DFT results

compound; symmetry; system; theory; remark; result
Ni3B; Cmcm; Zn incorporated on the Ni sublattice (14-fold site), 1 in every 18 substituted; hybrid DFT (HSE06); -; average DOS within approximately ±0.4 eV of the Fermi level 0.382 states/eV per atom
FeRu2B3; R32; -; hybrid DFT (HSE06); -; "average DOS within approximately ±0.4 eV of the Fermi level 0.243 states/eV per atom; G_VRH 203.1 GPa; VRH-averaged elastic modulus E 506.3 GPa; highest Γ-point phonon frequency of the simulation cell 669.0 1/cm; enthalpy of mixing ΔH_mix from the P-6m2 end members RuB and FeB 45.97 meV/atom; Hill-averaged Poisson ratio 0.247"
Pt6Ni5Si; C2/m; Ag substituting for Ni (site 3 of 3), 1 in 15; SCAN+rVV10; doubtful; "average DOS within approximately ±0.4 eV of the Fermi level 0.509 states/eV per atom; total magnetization of the cell 18.57 μB"
Pt3Cu8; C2/m; Co incorporated on the Pt sublattice (next to 11 Cu and 1 Pt), 1 in every 9 substituted; DFT-PBEsol; -; "average DOS within approximately ±0.4 eV of the Fermi level 0.478 states/eV per atom; electron spin polarization in an energy window around EF -23.02 %; total magnetization of the cell 1.515 μB; largest atomic spin magnetic moment 1.551 μB"
LaCoIn5; P4/mmm; Pd incorporated on the Co sublattice, 1 in every 4 substituted; r2SCAN+rVV10; -; average DOS within approximately ±0.4 eV of the Fermi level 0.440 states/eV per atom
La4PdPt7Ag2Ga6; I-42m; -; hybrid DFT (HSE06); -; average DOS within approximately ±0.4 eV of the Fermi level 0.422 states/eV per atom
Sr2Au3Ga6; P31m; -; DFT (LDA); -; average DOS within approximately ±0.4 eV of the Fermi level 0.409 states/eV per atom
Ga6Al2N5As3; P1; neutral As interstitial, 32-atom cell; hybrid DFT (HSE06); -; average DOS within approximately ±0.4 eV of the Fermi level 0.065 states/eV per atom
TaNb2WSe8; Imm2; neutral W-on-Nb antisite, 24-atom cell; GFN1-xTB (tight binding); doubtful: the cell's symmetry or starting geometry may have kept it from a lower structure; average DOS within approximately ±0.4 eV of the Fermi level 0.602 states/eV per atom
infinite-layer CaCuO2; -; neutral interstitial O, simulation box of 32 atoms; hybrid DFT (HSE06); -; average DOS within approximately ±0.4 eV of the Fermi level 0.137 states/eV per atom
VMo2TaS8; Imm2; neutral Ta-on-Mo antisite, simulation box of 24 atoms; mTASK; -; "average DOS within approximately ±0.4 eV of the Fermi level 0.154 states/eV per atom; electron spin polarization in an energy window around EF 8.12 %; total magnetization of the cell 4.025 μB; largest atomic spin magnetic moment 1.693 μB"
Zr4NiSn; P4/mcc; -; hybrid DFT (HSE06); -; average DOS within approximately ±0.4 eV of the Fermi level 0.811 states/eV per atom